With r²SCAN+rVV10, we obtain for a freestanding sheet of ε-indium(II) selenide (number of layers: 2) a valence band maximum below the vacuum level of 5.93 eV.

Calculations on a freestanding sheet of BiSbSeTe2 with HSE06 (remark: doubtful) yield a valence band maximum below the vacuum level of 5.73 eV.

Calculations on a (11-20) slab of NaInF4 (R-3m, rhombohedral) (3.9 Å thick layer) with PBE yield a valence band maximum below the vacuum level of 8.48 eV.

Calculations on a (100) slab of Si3GeSn2 (Imm2, orthorhombic) (4.1 Å film with H-terminated surfaces) with revPBE yield a valence band maximum below the vacuum level of 4.80 eV.

Calculations on a sheet of TiS3 (P21/m) (1 layer) with PBEsol yield a valence band maximum below the vacuum level of 5.40 eV.

With PBE, we obtain for a (100) slab of lanthanum silver oxysulfide (LaAgOS) (P4/nmm, tetragonal) (8.1 Å thick layer) a valence band maximum below the vacuum level of 4.02 eV.

Measurements on ZnO (P63mc) find an ionisation energy of 7.7 eV (hole-blocking layer, quoted as HOMO level). Calculations on the (110) surface of ZnO (F-43m) (8.2 Å film) with LDA yield a valence band maximum below the vacuum level of 6.39 eV.

With HSE06@PBE, we obtain for a freestanding sheet of In4Se3S (Cm, monoclinic) (number of layers: 2) (remark: doubtful) a valence band maximum below the vacuum level of 6.04 eV.

Calculations on a freestanding sheet of CdTiCl6 with PBE yield a valence band maximum below the vacuum level of 7.67 eV.

Calculations on a neutral vacant O site (Vac(O)) in a sheet of H2CdO2 (35-atom supercell) with LDA (remark: doubtful) yield a valence band maximum below the vacuum level of 4.40 eV.

With HSEsol, we obtain for a (100) slab of MgZn4O5 (C2/m, monoclinic) (4.3 Å thick layer) a valence band maximum below the vacuum level of 5.84 eV.

Calculations on a freestanding sheet of Al2SeS (R3m, rhombohedral) (number of layers: 2) with PBE+D3(BJ) (remark: doubtful) yield a valence band maximum below the vacuum level of 5.73 eV.